First-principles data

[r2SCAN+U+rVV10] Ti3SBr7 (P3m1, #156): electrons per atom (filled shells, Ti 3d) = 2.5, band centre from the valence band top (filled shells, Ti 3d) = -2.22 eV, electrons per atom (filled shells, S 3p) = 4.7, band centre from the valence band top (filled shells, S 3p) = -2.43 eV, electrons per atom (filled shells, Br 4p) = 5.4, band centre from the valence band top (filled shells, Br 4p) = -2.99 eV